DFT results

formula & space group & theory & modulus of rigidity (G) [GPa] & elastic modulus (E) [GPa] \\
\hline
Mn3Sr2O8 & R-3m, rhombohedral & r²SCAN & 58 & 151 \\